Task: estimate the harmonic transition-state theory on RPBE//rev-vdW-DF2 result for the reaction Co(iPr-amd)2* → Co(iPr-amd)* + iPr-amd* on Si-terminated CoSi2(111) precovered with 6.1 Co per nm² (1.49 nm² cell, iPr-amd: N,N'-diisopropylacetamidinate) (remark: the program warned about an electronic state; DFT didn't follow the whole path; may be too fast, as any rise to the separated fragments isn't counted; may be bound too weakly, as this method favours another spin; the reactant is unbound in this method, so this means little).
Answer: log₁₀ of the forward rate constant k_f (s⁻¹) at 200 °C 11.4, log₁₀ of the forward rate constant k_f (s⁻¹) at 300 °C 11.8 and log₁₀ of the forward rate constant k_f (s⁻¹) at 400 °C 12.1

Q: What does HISS give for Cr on La's site in hexagonal La2O3 [P-3m1] (net spin 0 μB at charge +3 and 1 μB at charge +2) (remark: a lower electronic state was found; such values missed their lab check)?
A: The vertical emission energy for radiative electron capture at charge state +3 is 3.69 eV.

Q: What does DFT-HSE06 give for a gallium–vacancy defect pair (GaSi–VGe) in zinc blende Si₀.₅Ge₀.₅ [F-43m] (atomically ordered alloy, net magnetization 1 μB/cell (q = 0), 2 μB/cell (q = -1)) (remark: the same atoms are lower as another defect; the spin is unsure; the carrier changes its orbital on the way; such barriers missed their lab check, and real ones can be far lower)?
A: The Marcus barrier for electron capture in charge state 0 is 0.35 eV and the hole capture barrier from Marcus theory (initial charge state -1) is 0.09 eV.

Q: What does RPBE//rev-vdW-DF2 give for Al/Cu-terminated η2-CuAl(001) (axes b < c < a) with adsorbed cyclo[CHCHCHCHCHCHCHCH] (remark: the same calculation in rev-vdW-DF2 missed its lab check)?
A: The binding energy to the surface (negative if bound) is -1.18 eV and the formation energy relative to CH₄(g) and H₂(g) is 10.32 eV.

Q: What does HSE06 ΔSCF give for an In atom (bonded to 4 O at 2.06 to 2.49 Å and 1 N at 2.17 Å; bonded to the added N; 6.0 Å into the amorphous InGa3Zn2O8 from the other interface) at an O vacancy with added N (charge 0; spin moment 1 μB; 6.4 Å into the amorphous InGa3Zn2O8 from the interface) in a stack of amorphous HfO₂ film on amorphous InGa₃Zn₂O₈ (remark: atoms' shifts narrowly missed their lab check; one small model of the interface; the mean of any spin-split line)?
A: The In 3d CLS vs. mean BE inside defect-free a-InGa₃Zn₂O₈ is 0.07 eV.

Task: estimate the PBEsol ΔSCF on r2SCAN geometries result for hydrogen in an interstitial position (Hᵢ) in zinc blende ZnSe [F-43m] (charge -1, atom: Zn with 1 H at 1.75 Å, 4 Se at 2.46 to 2.90 Å and 1 Zn at 2.95 Å, 1.8 Å from the defect) (remark: such values missed their lab check, which had only other elements).
Answer: ΔE_B(Zn 2p) relative to the perfect crystal -0.71 eV

Task: estimate the DFT-r2SCAN result for an O atom (bonded to 1 Ga and 3 Zn; 3.14 Å from the defect) at an O vacancy (charge 0; the missing O was bonded to 1 Ga and 3 Zn; nearest metals Zn at 1.6 Å, Ga at 1.6 Å, Zn at 2.4 Å, Zn at 2.4 Å and Ga at 3.2 Å) in amorphous ternary oxide containing gallium and zinc in a mole ratio of 1 to 5 (remark: not checked against measurements; a learned potential made the glass; with the core hole its sign may differ).
Answer: initial-state O 1s core-level shift (CLS) from the mean O binding energy in the defect-free film 0.15 eV and O 1s binding energy shift in the initial-state approximation, relative to the same atom without the defect -0.16 eV

Q: What does DFT-r2SCAN give for 30° Shockley partial dislocation with an Pd interstitial in Ge (germanium) [Fd-3m] (Burgers vector 1/6⟨112⟩, line along ⟨110⟩, glide plane (111), core structure: glide set, with its core atoms paired along the line, one defect per 16.1 Å of line) (remark: this method missed its lab check in Si)?
A: The defect–dislocation interaction energy, attraction counted as positive, Fermi energy 0.09 eV above the valence band edge is 0.77 eV and the defect–dislocation interaction energy, attraction counted as positive, Fermi energy 0.23 eV above the valence band edge is 0.77 eV.

Task: estimate the RPBE//r2SCAN+rVV10 result for the etch step (*Si)SiF3 + Br(g) → *Si• + SiBrF3(g) (Br• breaking the last Si-Si back bond; once the site has reacted with 2 F2) on F-terminated Si(100)-(2×1), one F per dimer atom (A = 1.18 nm² per surface cell) (remark: r2SCAN+rVV10 missed its lab check on barriers; a barrierless path may exist; semilocal DFT tends to lower or remove radicals' barriers; without the halogen atom's spin-orbit coupling).
Answer: saddle-point energy relative to the separated reactants 0.41 eV

Q: What does LAK on r2SCAN geometries give for an O atom (bonded to 2 In and 2 Zn; 2.84 Å from the defect) at an O vacancy holding one H (charge +1; as H on metal; the missing O was bonded to 3 In; nearest metals In at 2.1 Å, In at 2.2 Å, In at 2.5 Å, Zn at 3.1 Å and Zn at 3.1 Å) in amorphous ternary oxide containing indium and zinc in a mole ratio of 2 to 1 (remark: such values missed their lab check; a learned potential made the glass)?
A: The nuclear quadrupole coupling constant C_Q of ¹⁷O is 2.74 MHz.

Task: estimate the DFT-PBEsol result for the A step (close-packed, with a square microfacet) on the Ti-ended (111) surface of TiN [Fm-3m] (unreconstructed, one layer high) (remark: not checked against measurements; the unreconstructed terrace may be unstable against steps; not resolved from the numerical error).
Answer: prefactor A of the repulsive energy per unit length A/w² between steps a distance w apart -442 meV Å

Task: estimate the r2SCAN on HSE06 geometries result for Pb on Si's site in α-quartz SiO2 [P3221] (charge -1, spin 1/2, about C1 symmetry, nucleus: O with 1 Si at 1.58 Å and 1 Pb at 2.13 Å, 2.13 Å from the atom with the most spin).
Answer: Voronoi atomic spin population ρ 0.187 electrons